DFT-r2SCAN run on Ga1 In3 S3 Se1 (space group Pm, No. 6) finished: length of lattice vector a = 4.816 Å, lattice parameter b = 3.916 Å, unit-cell edge length c = 10.49 Å
DFT-PBEsol run on ZnIn2S2Se2 (space group P1), As substituting for S (site 2 of 2), 1 in 10 finished: substitutional energy = 1.94 eV